DFT results

PBE run on TiGe [P4/nmm] finished: ρ = 6.013 g/cm^3, mean nearest-neighbour (NN) spacing = 2.579 angstrom, a-axis lattice constant = 3.551 angstrom, cell length c = 5.279 angstrom, mean Ge-site bond distance (CN = 9) = 2.798 angstrom; vs measured: TiGe (orthorhombic, Pmm2): density = 5.86 g/cm³
PBE run on CdSnSeTe [P3m1] finished: ρ = 5.203 g/cm^3, mean nearest-neighbour (NN) spacing = 2.810 angstrom, a-axis lattice constant = 4.959 angstrom, cell length c = 6.560 angstrom, mean Sn-site bond distance (CN = 4) = 2.915 angstrom
PBEsol run on VCoBa2O6 [Pmm2] finished: ρ = 6.508 g/cm^3, mean nearest-neighbour (NN) spacing = 2.020 angstrom, a-axis lattice constant = 3.820 angstrom, b lattice parameter = 8.064 angstrom, cell length c = 3.980 angstrom, mean Co-site bond distance (CN = 6) = 2.038 angstrom
PBE run on Zn2GeP2Cl2 [C2] finished: ρ = 3.254 g/cm^3, mean nearest-neighbour (NN) spacing = 2.309 angstrom, a-axis lattice constant = 7.743 angstrom, b lattice parameter = 11.00 angstrom, cell length c = 5.534 angstrom, conventional unit cell angle β = 133.3 deg
rev-vdW-DF2 run on Ga2ScBN4 [P-6m2] finished: ρ = 3.452 g/cm^3, mean nearest-neighbour (NN) spacing = 1.842 angstrom, a-axis lattice constant = 3.188 angstrom, cell length c = 13.73 angstrom, mean Sc-site bond distance (CN = 3) = 1.841 angstrom
PBEsol run on CaHf2W2S6 [P4/mmm] finished: ρ = 7.612 g/cm^3, mean nearest-neighbour (NN) spacing = 2.500 angstrom, a-axis lattice constant = 4.789 angstrom, cell length c = 9.104 angstrom, mean Ca-site bond distance (CN = 12) = 3.270 angstrom
PBEsol run on BiRuSr2O6 [Fm-3m] (remark: not the ground state) finished: ρ = 6.631 g/cm^3, mean nearest-neighbour (NN) spacing = 2.170 angstrom, a-axis lattice constant = 8.350 angstrom, mean Ru-site bond distance (CN = 6) = 1.936 angstrom
LDA run on PtPd4Fe3 [I4/mmm] finished: ρ = 12.33 g/cm^3, mean nearest-neighbour (NN) spacing = 2.614 angstrom, a-axis lattice constant = 3.756 angstrom, cell length c = 15.06 angstrom, mean Pd-site bond distance (CN = 13) = 2.731 angstrom
PBE run on SnTiSi2O8 [Pmmm] finished: ρ = 4.924 g/cm^3, mean nearest-neighbour (NN) spacing = 1.848 angstrom, a-axis lattice constant = 5.805 angstrom, b lattice parameter = 6.306 angstrom, cell length c = 6.462 angstrom
PBE run on InAl3As4 [P-43m], uniaxially strained by -0.5% along [110] finished: ρ = 4.143 g/cm^3, mean nearest-neighbour (NN) spacing = 2.508 angstrom, smallest first-neighbour distance of aluminum = 2.490 angstrom, longest Al–neighbour distance in the first coordination sphere = 2.494 angstrom, average transverse strain = 0.126 %
PBE run on AlCu [Cmmm] finished: ρ = 5.385 g/cm^3, mean nearest-neighbour (NN) spacing = 2.537 angstrom, a-axis lattice constant = 2.865 angstrom, b lattice parameter = 4.653 angstrom, cell length c = 4.188 angstrom, mean Al-site bond distance (CN = 10) = 2.681 angstrom; vs measured: AlCu (body-centered orthorhombic): density = 5.13 g/cm³
PBE run on TiHfSi4 [Amm2] finished: ρ = 6.081 g/cm^3, mean nearest-neighbour (NN) spacing = 2.538 angstrom, a-axis lattice constant = 3.618 angstrom, b lattice parameter = 3.613 angstrom, cell length c = 14.15 angstrom, mean Hf-site bond distance (CN = 10) = 2.789 angstrom